Calculated properties

## CaRh<sub>2</sub>Si<sub>2</sub> (I4/mmm), (100) surface, t<sub>film</sub> = 8.1 Å
rVV10 results
D(E) averaged from about 0.2 eV below to about 0.2 eV above E<sub>F</sub>: 0.451 states/eV per atom

## CeCoC<sub>2</sub> (Cc), (010) surface, t<sub>film</sub> = 13.0 Å
HSE06 results
D(E) averaged from about 0.2 eV below to about 0.2 eV above E<sub>F</sub>: 0.320 states/eV per atom

## ZrCo<sub>2</sub>P<sub>2</sub>, (100) thin film, thickness ≈ 7 Å, indices referred to the ordered cell, Cu substituted for the outermost Co
PBEsol results
D(E) averaged from about 0.2 eV below to about 0.2 eV above E<sub>F</sub>: 0.590 states/eV per atom

## HfPtPd<sub>2</sub> (I4/mmm), (100) surface, t<sub>film</sub> = 4.0 Å
BEEF-vdW results
D(E) averaged from about 0.2 eV below to about 0.2 eV above E<sub>F</sub>: 0.455 states/eV per atom

## Nb2Cu, (101) film, about 8 Å thick, with Ag for the outermost Cu
HSE06 results
D(E) averaged from about 0.2 eV below to about 0.2 eV above E<sub>F</sub>: 0.778 states/eV per atom

## AuCu2In4 (C2/m), (100) surface, 7.1 Å film
HSE06 results
D(E) averaged from about 0.2 eV below to about 0.2 eV above E<sub>F</sub>: 0.276 states/eV per atom

## Hf<sub>3</sub>NiGe<sub>2</sub> (Pnma), (001) surface, t<sub>film</sub> = 10.2 Å
r²SCAN results
D(E) averaged from about 0.2 eV below to about 0.2 eV above E<sub>F</sub>: 0.611 states/eV per atom

## Rh<sub>3</sub>Al<sub>4</sub> (R-3m)
PBEsol results
D(E) averaged from about 0.2 eV below to about 0.2 eV above E<sub>F</sub>: 0.473 states/eV per atom

## LaYRhCu, (110) thin film, ~10 Å thick, outermost La replaced by Sc
HISS results
remark: doubtful
D(E) averaged from about 0.2 eV below to about 0.2 eV above E<sub>F</sub>: 0.690 states/eV per atom

## Ti3Au5 (P4/mmm)
HSE06 results
D(E) averaged from about 0.2 eV below to about 0.2 eV above E<sub>F</sub>: 0.360 states/eV per atom
spin polarisation of the electronic states near the Fermi level: 11.82 %
largest atomic spin magnetic moment: 0.854 μB

## NbPd<sub>2</sub> (I4/mmm), (110) surface, t<sub>film</sub> = 9.4 Å
r²SCAN results
D(E) averaged from about 0.2 eV below to about 0.2 eV above E<sub>F</sub>: 0.725 states/eV per atom

## CaLaRh4In2 (P-6m2), (11-20) surface, 9.1 Å film
optB88-vdW results
D(E) averaged from about 0.2 eV below to about 0.2 eV above E<sub>F</sub>: 0.908 states/eV per atom